elemental silicon, Cl$_{Si}$ center, charge 0, spin 1/2, about C1 symmetry, nucleus: Si with 4 Si at 2.35 to 2.36 Å, 3.63 Å from the atom with the most spin / DFT-HSE06 (remark: may be spin-contaminated; the isotropic part lacks core polarization) / eigenvalue of A(²⁹Si) closest to zero -38.4 MHz / intermediate-magnitude principal value of the ²⁹Si hyperfine tensor -40.4 MHz / largest-magnitude principal component of A(²⁹Si) -49.7 MHz
4H-carborundum [P6$_{3}$mc, no. 186], Ga$_{Si}$-F$_{C}$ pair, 4H polytype, charge +1, spin 1/2, on the hexagonal site of Si and the quasi-cubic site of C, about C1 symmetry, nucleus: Si with 4 C at 1.84 to 1.90 Å, 3.14 Å from the atom with the most spin / DFT-HSE06 (remark: this charge is never the stable one; the isotropic part lacks core polarization) / eigenvalue of A(²⁹Si) closest to zero -79.2 MHz / intermediate-magnitude principal value of the ²⁹Si hyperfine tensor -79.4 MHz / largest-magnitude principal component of A(²⁹Si) -83.0 MHz
zinc-blende SiGe [F-43m], Cd on Si's site, an ordered alloy, charge -1, spin 1/2, about Cs symmetry, nucleus: Si with 4 Ge at 2.40 Å, 5.95 Å from the atom with the most spin, mean of 2 alike / DFT-HSE06 (remark: sensitive to the k-mesh; the isotropic part lacks core polarization) / eigenvalue of A(²⁹Si) closest to zero -5.29 MHz / intermediate-magnitude principal value of the ²⁹Si hyperfine tensor -5.67 MHz / largest-magnitude principal component of A(²⁹Si) -12.2 MHz